a-SiO₂ with F at an areal density of 4.1 × 10¹⁴ cm⁻², etch step (*O)SiF3 + H(g) → *OH + SiF3(g) (H• breaking the last Si-O back bond, from the O side; once the site has reacted with 1 HF), initial Si coordination: F at 1.56, F at 1.57, F at 1.57, O at 1.61 Å, bond broken: 1.61 Å, lateral cell area 1.45 nm² by RPBE//r2SCAN+rVV10 (remark: not checked against measurements; one patch of a glass that a learned potential made; one site of one small amorphous model; the surface is metastable, as it has a lower form) → adsorption energy ΔE_ads of the unreacted species (more negative = more strongly bound) 0.05 eV, ΣE(isolated products) − ΣE(isolated reactants) 0.02 eV